trirutile ZnTa2O6; SevenNet-l3i5 (machine-learned potential); bulk elastic modulus: 183 GPa
Ca3PbS (Pm-3m), at 1 GPa; PET-OMAD-S (machine-learned potential); bulk elastic modulus: 40 GPa
LiAgB2C2 (P-3m1); SevenNet-l3i5 (machine-learned potential) (remark: doubtful: it relaxed to a cell whose proportions differ from the given one's by over 8%); bulk elastic modulus: 145 GPa
ordered In0.5Ga0.5FeO3 (P-3m1); MACE-MPA-0 (machine-learned potential); bulk elastic modulus: 144 GPa
CuAlPt2F12 (P-1); PET-MAD-S 1.6 (machine-learned potential); bulk elastic modulus: 38 GPa
ordered Ba0.5Sr0.5HfO3 (P4/mmm); PET-OMAD-S (machine-learned potential); bulk elastic modulus: 164 GPa
GaPSe3 (R-3); DFT-LDA; bulk elastic modulus: 28 GPa
Hf6AlSiC4 (P-6m2); PET-MAD-S 1.6 (machine-learned potential); bulk elastic modulus: 158 GPa